First-principles data

| crystal | space group | functional | formation energy [eV per atom] | experiment |
|---|---|---|---|---|
| K3CoO3Br | P63/m | r²SCAN+U | -1.52 | - |
| LiCu3Cl4 | C2 | r²SCAN | -0.93 | - |
| Ni2Mn3V3O12 | P1 | r²SCAN+rVV10 | -2.18 | - |
| chalcopyrite CuGaSe2 | I-42d | r²SCANh | -0.63 | formation enthalpy = -316.6 kJ/mol |
| NaCuMnTe2 | P3m1 | r²SCAN+rVV10 | -0.59 | - |
| ZrWSi | P4/nmm | PBE | -0.56 | - |
| RbMnF4 | P-1 | r²SCAN+U+rVV10 | -2.91 | - |
| CsHgBr | P63/mmc | r²SCAN | -1.27 | - |
| Mn5Cl8 | R-3m | r²SCAN+U+rVV10 | -1.40 | - |
| FeWCl6 | C2/c | r²SCAN+U+rVV10 | -1.10 | - |
| Cs2Ti2Si2O9 | P-3m1 | r²SCAN | -2.93 | - |
| Na2GaAlTe4 | I-42m | r²SCAN+rVV10 | -0.76 | - |